## HfZrO4 in P-4m2, +0.8% biaxial strain in the (110) plane
PBEsol results
energy relative to the unstrained cell: 1.621 meV/atom
mean in-plane stress, positive in tension: 3.312 GPa

## Ga2NbSbO8 in Cm, No. 8
PBE0 results
calculated band gap: 5.12 eV